[DFT (r2SCAN)] AgLaF₄ (space group #123): computed minimum direct energy gap = 3.27 eV
[r²SCAN+U] SnFeLaCaO₆ (space group #7): bulk modulus B0 = 171 GPa
[DFT (r2SCAN)] thortveitite-type dicalcium diarsenate (space group #12): heat of formation = -2.27 eV/atom
[DFT (r2SCAN)] Ga₂Au₂Sr (space group #129), (111) slab: E_vac − EF = 3.66 eV
[strained cells' stresses (r²SCAN)] BiLa₃S₆ (space group #148): longitudinal elastic stiffness given to AMSET = 84 GPa
[AMSET without the carriers' screening of phonons (r²SCAN's bands fitted to HSE06's, with spin-orbit coupling)] In₃ScS₆ (space group #146): μp at 900 K from AMSET = 2 cm² V⁻¹ s⁻¹, AMSET power factor S²σ at optimal hole doping at 900 K = 7.9 μW/(cm K²), thermoelectric power from AMSET for 10¹⁹ holes/cm³ at 900 K = 579 μV K⁻¹, dimensionless figure of merit at 900 K, optimized over hole concentration, for an assumed phonon thermal conductivity = 0.57, AMSET hole mobility along the second-best axis at 900 K = 2 cm² V⁻¹ s⁻¹, 1/τ_POP (holes, pure crystal, 900 K) = 492.5 per ps
[hybrid DFT (HSE06)] HgLu₂O₄ (space group #164), temperature: 300: κL along c at 300 K (HSE06, phonon BTE) = 5.67 W/mK
[r²SCAN+U] MgTiVP₃O₁₂ (space group #161): computed band gap Eg = 1.35 eV